Simulation summary

Formula  Symmetry  Theory  Result
KTaV2O8  Pnma  DFT-r2SCAN  splitting of the top two valence bands 0.00 eV
Rb2Zn3ScF12  R-3m  DFT-r2SCAN  reflectivity at 450 nm 2 %; reflectivity at 550 nm 3 %; reflectivity at 633 nm 3 %; reflectivity at 650 nm 3 %